First-principles data

compound, space group, method, ΔE_mix vs. I-4 NaGaGeS4 and I-4 NaGaGeSe4 [meV/atom]
NaGaGeSe2S2, C2, HSE06, -1.5